Simulation summary

According to r2SCAN, CuGaV2 (space group Pmmm, no. 47) has a total magnetic moment per atom of 0.0 μB/atom. At the r2SCAN level, Ca2Ni3RhSb4 (space group P-4m2, no. 115) shows a worst-axis ρ_0λ of 30.6 ×10⁻¹⁶ Ω m². At the r2SCAN level, IO6RbSn (space group P6322, no. 182) shows a ∂E_g/∂p of 52.3 meV/GPa, a computed dE_g/d ln V of -2.10 eV, a computed hydrostatic deformation potential of the lowest direct gap (dE/d ln V) of -2.55 eV and a bulk modulus of elasticity of 40.2 GPa. At the r2SCAN level, AuNSc2Zr (space group P4/mmm, no. 123) (remark: metallic, and in good metals electrons carry most of the heat) shows a ratio of bulk to shear moduli (K/G) of 1.63, a longitudinal acoustic velocity of 5.87 km s⁻¹, a sound velocity v_T (shear mode) of 3.41 km s⁻¹, a mean sound velocity v_m of 3.78 km s⁻¹, a T_D of 438 K and a theoretical minimum κ_L of 1.1 W m⁻¹ K⁻¹. At the r2SCAN level, the 193Ir Mössbauer parameters of Ir6Sc5Zn (space group Immm, no. 71) shows a ⟨δ⟩ relative to Ir metal of 0.71 mm/s. At the r2SCAN level, B2Mn5P (space group I4/mcm, no. 140) shows an average QTAIM atomic volume of Mn of 9.6 Å3, an average QTAIM atomic volume of B of 8.4 Å3 and an average QTAIM atomic volume of P of 14.6 Å3. According to HSE06, B2CaS4 (space group Cc, no. 9) has a computed E_g of 3.5 eV. According to r2SCAN, La2Ru2Si (space group C2/c, no. 15) has an imaginary dielectric function ε_2 (interband only) at 0.5 eV of 43, an imaginary dielectric function ε_2 (interband only) at 0.75 eV of 31, an imaginary dielectric function ε_2 (interband only) at 1 eV of 29, an imaginary dielectric function ε_2 (interband only) at 1.25 eV of 31, an imaginary dielectric function ε_2 (interband only) at 1.5 eV of 28 and an imaginary dielectric function ε_2 (interband only) at 2 eV of 25.